compound & symmetry & case & method & remark & result \\
\hline
Cd₂Si₂Sr & I4/mmm, No. 139 & - & r²SCAN & - & volume 23 Å^3/atom \\
AgO₂Pd & Pmmm, No. 47 & - & MACE-MPA-0 (machine-learned potential) & - & formation energy from the elements -0.4 eV per atom \\
Ge₃Si₂Sn & Cm, No. 8 & +1% biaxial strain parallel to (001) & PET-OMAD-S (machine-learned potential) & - & volume 24 Å^3/atom \\
lead diselenide (PbSe₂) & P4₂/mnm, No. 136 & - & HSE06 & - & calculated band gap E_g 0.0 eV \\
I₄InRb₃ & Cmmm, No. 65 & - & LDA & doubtful: it includes the strain energy of another functional's geometry & formation energy from the elements -1.5 eV per atom \\
TaW2N3 & R32 & - & PET-OMAD-S (machine-learned potential) & - & bulk modulus K 351 GPa \\
AcCsS₂ & R3̄m, No. 166 & - & PBEsol & - & ε(0) 12 \\
AlHfNiZn & F4̄3m, No. 216 & - & r²SCAN & - & formation energy from the elements -0.4 eV per atom \\
Al2NP & R3m & -1.5% biaxial strain in the (0001) plane & r²SCAN & - & (0001) out-of-plane strain 0.609 % \\
In2AlAs3 & P3m1 & - & PBEsol & without LO-TO splitting & highest Γ-point phonon frequency 349 1/cm \\
Ca₂F₆Sr & P3̄1m, No. 162 & +0.8% biaxial strain parallel to (0001) & HISS & - & lowest zone-centre optic mode frequency (negative when imaginary) 80.70 1/cm \\
AuCu₃Li₄ & P4/mmm, No. 123 & - & SG4 & - & volume 13 Å^3/atom \\